When TaVIr2O8 in Immm (+1% biaxial strain in the (001) plane) is calculated with DFT-r2SCAN, the unit-cell parameter a is 6.247 Å, the b-axis length is 6.510 Å, the unit-cell parameter c is 6.476 Å, the mass density is 9.386 g cm⁻³, the average distance from each atom to its closest neighbor is 1.983 Å and the min. Ir–1NN distance is 1.993 Å.
When Tl2CaI4 in No. 12 (-1.2% uniaxial strain along [010]) is calculated with DFT-PBEsol, the theoretical minimum direct band gap is 2.684 eV.
We ran DFT-r2SCAN on Ag6AsPS8 in Pm (-2.4% uniaxial strain along [100]) and found that its theoretical minimum direct band gap is 1.167 eV.
When Ta4P4Te3Se in No. 5 is calculated with DFT-r2SCAN, the mass density is 9.386 g cm⁻³, the average distance from each atom to its closest neighbor is 2.654 Å, the unit-cell parameter a is 6.225 Å, the b-axis length is 12.81 Å, the unit-cell parameter c is 6.223 Å and the β (conventional cell) is 111.0 degrees.